{"compound": "Na2Bi2O2SSe", "space_group": "P4mm", "method": "BLYP", "calculated smallest direct gap [eV]": 1.150}
{"compound": "BeZn4S5", "space_group": "I-4m2", "system": "biaxially strained by +2.4% in the (001) plane, cell otherwise fixed", "method": "HSE06", "calculated smallest direct gap [eV]": 3.471, "strain energy [meV per atom]": 11.09, "average in-plane stress (tensile positive) [GPa]": 3.757}